Calculated properties

Task: estimate the DFT-r2SCAN result for orthorhombic Co1 Pt1 Rh1 W1 [Pma2, orthorhombic] (2 + 2 superlattice).
Answer: average distance between Pt and its 12 nearest neighbours 2.709 Å

Task: estimate the DFT-r2SCAN result for monoclinic Ag1 Pt1 Rh1 [P2/c, monoclinic] (2 + 2 superlattice).
Answer: average distance between Pt and its 12 nearest neighbours 2.783 Å and average distance between Rh and its 12 nearest neighbours 2.769 Å